Simulation summary

Task: estimate the DFT (LDA) result for rock-salt MgO with 4 Be for Mg in 16 formula units (lowest arrangement found, stress-free, space group Pmn21, pseudocubic axes a ≤ b ≤ c) (remark: not checked against measurements; includes local shifts around the defects).
Answer: average polar displacement of Mg along a 0.079 angstrom, average b-axis polar displacement of magnesium atoms 0.079 angstrom, polar displacement parallel to c averaged over magnesium sites 0.000 angstrom and ionic dipole moment per unit volume from formal charges 41.7 μC cm⁻²

Task: estimate the r²SCAN+rVV10 result for rock-salt-structured MgO with Mg-site Be substitution (2 in 16 f.u.) (single SQS, (111) film under +1% biaxial strain, space group P1, pseudocubic axes a ≤ b ≤ c) (remark: not checked against measurements; includes local shifts around the defects).
Answer: average polar displacement of Mg along a 0.027 angstrom, average b-axis polar displacement of magnesium atoms 0.028 angstrom, polar displacement parallel to c averaged over magnesium sites 0.014 angstrom and ionic dipole moment per unit volume from formal charges 20.4 μC cm⁻²